compound, method, shortest bond from adsorbate Mo to surface Mo [Å], shortest bond from adsorbate C to surface Mo [Å], shortest bond from adsorbate O to surface Mo [Å], longest Mo-C bond length within the adsorbate [Å], C-C bond length within the adsorbate [Å], C-O bond length within the adsorbate [Å]
Mo(CH2CHCH2)(CO)(ads) on Mo(111), rev-vdW-DF2, 2.59, 2.13, 2.23, 2.35, 1.45, 1.31